Computed values

Formula; Symmetry; System; Functional; Remark; Result; expt.
rhombohedral Ba2BiTaO6; R-3, No. 148; neutral Ta_Bi defect, vs. pure elements, 40 atoms/cell; HSE; doubtful: it includes the strain energy of another functional's geometry; formation energy -1.74 eV; -
monoclinic CdHgZn2S4; Pm, No. 6; Al_Cd defect, 1 in every 4 substituted; r2SCAN+rVV10; doubtful: it includes the strain energy of another functional's geometry; substitution energy -0.23 eV; -
(010) orthorhombic NiV2O6 surface; Amm2, No. 38; 8.0 Å slab; r²SCAN; -; largest spin moment on one atom 1.652 μB; -
tetragonal Sc4PdAg3; P4/mmm, No. 123; -; PET-OMat-S (machine-learned potential); -; bulk modulus 84 GPa; -
LaScAu4In2; R-3m; Ag substituting for Au (14-fold site), 1 in 16; HSE; -; substitution energy 0.50 eV; -
(101) tetragonal RhAuIn4 surface; P4/mmm, No. 123; 3.7 Å slab; PBEsol+DMFT; -; "largest lasting moment of a d shell in the paramagnet 0.042 μB; largest instantaneous moment of a d shell 1.106 μB; mass enhancement of the quasiparticles 1.021"; -
BaPtZn; P-6m2; (11-20) surface, 13.2 Å film; MACE-MPA-0 (machine-learned potential); -; surface energy 0.63 J/m²; -
rhombohedral VCl3; R-3, No. 148; -; vdW-DF2; doubtful: it includes the strain energy of another functional's geometry; formation energy -1.63 eV per atom; formation enthalpy -581 kJ/mol (298 K)
(11-20) hexagonal V4AuC2S surface; P-6m2, No. 187; 7.5 Å slab; HISS; -; computed band gap 0.00 eV; -
CaScPt2Ga2; P-3m1; (11-20) surface, 8.7 Å film; r2SCAN+SOC; -; density of states within about 0.2 eV of the Fermi level 0.610 states/eV per atom; -
tetragonal Mg2TiO4; P4_122, No. 91; -; HSE; -; "computed widest gap near the Fermi level 5.315 eV; computed gap between filled and empty levels 5.315 eV"; -
(10-10) hexagonal HfN surface; P6_3/mmc, No. 194; 13.5 Å slab; HISS; doubtful: it includes the strain energy of another functional's geometry; surface energy 2.22 J/m²; -
Ir2Co2NiAl5; P2/m; (110) surface, 7.9 Å film; r²SCAN; -; work function 4.44 eV; -
rhombohedral Sr3Au2; R-3, No. 148; Ag_Au defect, 1 in every 12 substituted; r²SCAN; -; "lattice constant a 9.683 Å; lattice constant c 18.54 Å; mean distance from the doped site to its 9 nearest neighbours 3.340 Å; change in volume per atom 0.517 %"; -
RhCu5; Cmmm; (100) surface, 5.5 Å film; PET-MAD-S 1.6 (machine-learned potential); -; surface energy 1.91 J/m²; -
tetragonal MgNb2Ir2; P4/mbm, No. 127; -; r2SCAN+SOC; -; volume 17.3 Å³ per atom; -
(11-20) rhombohedral YLuO3 surface; R3c, No. 161; 8.5 Å slab; r²SCAN; -; electron affinity 2.06 eV; -
hexagonal La3CrAl3Ge2; P-62m, No. 189; -; SevenNet-l3i5 (machine-learned potential); -; lowest optical phonon at the zone centre (negative if imaginary) 66.60 cm⁻¹; -
monoclinic Hf2InTe4; P2/m, No. 10; neutral In_Hf defect (site 2 of 2), calculated in a cell of 28 atoms; BEEF-vdW; -; density of states within about 0.4 eV of the Fermi level 0.344 states/eV per atom; -
tetragonal CsNaSe; P4/nmm, No. 129; neutral Se_i defect, vs. pure elements, 24 atoms/cell; vdW-DF-cx; doubtful: it includes the strain energy of another functional's geometry; formation energy 0.60 eV; -
ReFeP; -; (010) slab, ca. 8 Å thick, outermost iron exchanged for cobalt; PBEsol+DMFT; -; "largest lasting moment of a d shell in the paramagnet 0.231 μB; largest instantaneous moment of a d shell 1.670 μB; mass enhancement of the quasiparticles 1.243"; -
LaCo; P63/mmc; neutral La vacancy, 32-atom cell; PBEsol+DMFT; -; "largest lasting moment of a d shell in the paramagnet 0.456 μB; largest instantaneous moment of a d shell 1.500 μB"; -
tetragonal K2HF; P4/mmm, No. 123; Sr_K defect (next to 4 F and 2 H), 1 in every 16 substituted; r²SCAN; -; "lattice constant a 3.886 Å; lattice constant c 5.494 Å; mean distance from the doped site to its 6 nearest neighbours 2.487 Å; change in volume per atom 2.866 %"; -
(110) orthorhombic Lu2ZrO5 surface; Cmcm, No. 63; 7.6 Å slab; HSE; -; ionization energy 6.63 eV; -
(100) tetragonal YPt2GaSi surface; P4/nmm, No. 129; 8.3 Å slab; GGA-PBEsol; -; density of states within about 0.2 eV of the Fermi level 0.479 states/eV per atom; -
monoclinic TaNbO5; Cc, No. 9; neutral H_i defect, calculated in a cell of 28 atoms; HSE; -; "computed widest gap near the Fermi level 3.175 eV; computed gap between filled and empty levels 1.444 eV; net spin moment of the cell 1 μB; largest spin moment on one atom 0.418 μB"; -
(10-11) rhombohedral Nb3W2Mo2 surface; R-3m, No. 166; 7.7 Å slab; r²SCAN; -; work function 4.13 eV; -
tetragonal BeHgGeSe4; I-4, No. 82; neutral Vac_Hg defect, calculated in a cell of 35 atoms; HISS; -; "computed widest gap near the Fermi level 1.485 eV; computed gap between filled and empty levels 0.000 eV; net spin moment of the cell 2 μB; largest spin moment on one atom 0.255 μB"; -
rhombohedral MnPt3O8; R-3m, No. 166; nanosheet, 1L; r2SCAN+rVV10; not the ground state; largest spin moment on one atom 2.769 μB; -
ZrTi3Pd12; P4/mmm; neutral Pd vacancy (site 4 of 5), 32-atom cell; HSE; doubtful: the average over energy may be far from the value at the Fermi level itself, and can even change the other way; density of states within about 0.4 eV of the Fermi level 0.518 states/eV per atom; -
fluorite-type PtSn2; -; Ta_Pt defect, 1 in every 8 substituted; r2SCAN-L; -; density of states within about 0.4 eV of the Fermi level 0.439 states/eV per atom; -
(100) tetragonal Ni4Cu3Zn surface; I4/mmm, No. 139; 7.9 Å slab; r2SCAN+rVV10; doubtful; density of states within about 0.2 eV of the Fermi level 1.366 states/eV per atom; -